- La2CoPdC in No. 123, V_La^{0}, 30-atom supercell, referenced to the pure elements: DFT (LDA) (remark: doubtful: it includes the strain energy of another functional's geometry) E_form 3.28 eV
- Ag2H2F5 in Immm: SevenNet-0 (machine-learned potential) formation enthalpy -1.29 eV per atom
- ScNaNbVO7 in No. 1: DFT-HSE06 crystal density 3.502 g/cm³, mean nearest-neighbour distance 1.827 Å, unit-cell edge length a 5.142 Å, b lattice parameter 5.631 Å, c 5.638 Å, average distance between V and its 4 nearest neighbours 1.707 Å
- ordered YPt2In0.5Ga0.5 in No. 164: SevenNet-l3i5 (machine-learned potential) G_H 29.74 GPa, isotropic Young's modulus in the Voigt–Reuss–Hill (VRH) scheme 82.49 GPa, single-crystal elastic constant C11 165.4 GPa, single-crystal elastic constant C12 122.2 GPa, single-crystal elastic constant C13 94.07 GPa, single-crystal elastic constant C33 149.1 GPa
- AuGeP2 in No. 122: r2SCAN+SOC (remark: doubtful: it includes the strain energy of another functional's geometry) formation enthalpy -0.02 eV per atom
- half-Heusler NbCoGe, (110)-oriented surface, 10.0-Å-thick slab: HISS computed band gap 0.45 eV
- Hf3NiSi3 in No. 12, Co_Ni, 1 in every 6 substituted: DFT-HSE06 electronic DOS in a window of about ±0.4 eV centered on the Fermi energy 0.326 states/eV per atom
- Ag3AuSe2 in No. 155, (10-10)-oriented surface, 4.2-Å-thick slab: DFT (LDA) valence band maximum below the vacuum level 5.57 eV
- Ti4MoN4 in No. 87, (100)-oriented surface, 6.6-Å-thick slab: HISS (remark: doubtful: it includes the strain energy of another functional's geometry) surface energy γ 2.60 J/m2
- Hf2MnB2 in No. 127, (101)-oriented surface, 7.3-Å-thick slab: DFT-PBEsol mean nearest-neighbour distance 2.130 Å, z_max − z_min of the slab's atomic positions 6.607 Å, shortest interatomic distance d_min 1.736 Å
- SiSbSe3 in R-3: r2SCAN+D3(BJ) formation enthalpy -0.38 eV per atom
- Ti6CBi2 in I4/mmm, (101) surface, 14.5 Å film: WC (remark: doubtful: it includes the strain energy of another functional's geometry) surface energy γ 1.34 J/m2
- Fe3Al5 in No. 123, (110)-oriented surface, 10.4-Å-thick slab: PET-OMat-S (machine-learned potential) surface energy γ 1.81 J/m2
- Pd in No. 166, (0001)-oriented surface, 4.5-Å-thick slab: HSEsol work function 5.32 eV [experimental value: Pd (Fm-3m): work function 5.22 eV (polycrystal, photoelectric effect)]
- RbAgO2 in No. 47, F_O, 1 in every 16 substituted: optB86b-vdW computed energy gap between occupied and unoccupied states 0.159 eV
- BaSiO3 in P212121: DFT-r2SCAN volume 16.1 Å³/atom
- Pt2AgSe4 in I41/amd: DFT-HSE06 electronic DOS in a window of about ±0.4 eV centered on the Fermi energy 0.420 states/eV per atom
- Ta3VS10 in No. 6: PET-MAD-S 1.6+D3(BJ) (machine-learned potential) bulk modulus K 26 GPa
- NaMg2AlS4 in I-42m, (100) surface, 15.0 Å film: DFT-HSE06 computed band gap 3.12 eV
- In3Al2P4Sb in R3m: DFT-PBEsol formation enthalpy -0.23 eV per atom
- EuBi2O4Br in No. 123, Ti_Eu, 1 in every 4 substituted: DFT-r2SCAN ΔE_sub 0.85 eV
- MnFe4B2P in Fmmm, Te substituting for P, 1 in 4: DFT-PBEsol ΔE_sub 3.49 eV
- ZrSiC2 in P3m1, neutral C vacancy (4-fold site), 36-atom cell: DFT-r2SCAN average displacement of first-nearest-neighbor atoms away from the defect site -0.161 Å, maximum atomic displacement in the host lattice 0.254 Å
- B2 PdCu in Pm-3m, Ga substituting for Cu, 12.5% Ga: HLE17 electronic DOS in a window of about ±0.4 eV centered on the Fermi energy 0.201 states/eV per atom